| crystal | space group | system | method | remark | result |
|---|---|---|---|---|---|
| gaseous NbBr4⁻ | - | triplet, anion of: niobium tetrabromide | r2SCAN-D4//ωB97X-D3(BJ) | the singlet is spin-contaminated, so the true gap is probably about twice this | electronic energy of the singlet state with respect to the triplet state 0.44 eV |
| beta-Si3N4 | P63/m | Ge on N's site, charge 0, spin 1/2, on the N site with 3 Si at a mean 1.73 Å, about C3h symmetry, nucleus: N with 3 Si at 1.73 Å, 5.77 Å from the atom with the most spin, mean of 2 alike | r2SCAN on HSE06 geometries | this charge is never the stable one; in a test radical the isotropic part was over 25% off the all-electron value | ¹⁴N isotropic hyperfine coupling constant 0.76 MHz; ¹⁴N anisotropic hyperfine constant b (A∥ = a + 2b) 0.27 MHz |
| the reaction CH3C(CH2)CC(CH2)CH3* + O* → CH3C(CH)CC(CH2)CH3* + OH* on Ru(10-11) | - | - | rev-vdW-DF2 | not checked against measurements | ΔE_rxn (species adsorbed separately) 0.09 eV |
| Si(001)-(2×1) surface terminated with hydrogen except at the reaction site | - | band of the symmetric N-H stretch of NH2 bonded to Ge (one mode per cell) at the reacting site after the step NH3(g) → NH2* + H* (at the two atoms of one dimer (bare Ge and bare Ge)), lateral cell size 2.4 nm² | GGA-PBEsol | the product may have lower forms | harmonic frequency ω 3395 cm⁻¹ |